DFT results

| formula | system | theory | remark | result |
|---|---|---|---|---|
| clean W(110) surface | reaction MoO2(acac)2 → C10H13MoO6* + H* (by C-H scission; MoO2(acac)2 = bis(acetylacetonato)dioxomolybdenum) at a full inhibitor layer of aniline (bound by aniline → C6H6N* + ½ H2; 2.7 per nm²), 1.48 nm² cell | r2SCAN+rVV10 | - | length of the reacting C–H bond in the transition-state structure 1.63 Å; length of the reacting H–W bond in the transition-state structure 2.21 Å; length of the reacting C–W bond in the transition-state structure 3.60 Å |
| clean Cu(111) surface | reaction Hf(OiPr)4 → C12H27HfO4* + H* (by C-H scission; Hf(OiPr)4 = tetraisopropoxohafnium) at a full inhibitor layer of acetic acid (bound by AcOH → C2H3O2* + ½ H2; 6.7 per nm²), less one molecule per cell,, 1.48 nm² cell | r2SCAN+rVV10 | the inhibitors move aside, over an unknown barrier | length of the reacting C–H bond in the transition-state structure 1.61 Å; length of the reacting H–Cu bond in the transition-state structure 2.30 Å; length of the reacting C–Cu bond in the transition-state structure 3.13 Å |
| clean Ru(0001) surface | reaction Ru(tmm)(CO)3 → C7H5O3Ru* + H* (by C-H scission; Ru(tmm)(CO)3 = tricarbonyl(trimethylenemethane)ruthenium) at a full inhibitor layer of imidazole (bound by imidazole → C3H3N2* + ½ H2; 4.4 per nm²), less one molecule per cell,, 1.57 nm² cell | r2SCAN+rVV10 | - | length of the reacting C–H bond in the transition-state structure 1.52 Å; length of the reacting H–Ru bond in the transition-state structure 1.65 Å; length of the reacting C–Ru bond in the transition-state structure 2.20 Å |
| clean Pt(111) surface | reaction Ru(tmm)(CO)3 → C7H5O3Ru* + H* (by C-H scission; Ru(tmm)(CO)3 = tricarbonyl(trimethylenemethane)ruthenium) at a full inhibitor layer of acetic acid (bound by AcOH → C2H3O2* + ½ H2; 7.2 per nm²), less one molecule per cell,, 1.67 nm² cell | r2SCAN+rVV10 | - | length of the reacting C–H bond in the transition-state structure 1.47 Å; length of the reacting H–Pt bond in the transition-state structure 1.60 Å; length of the reacting C–Pt bond in the transition-state structure 2.06 Å |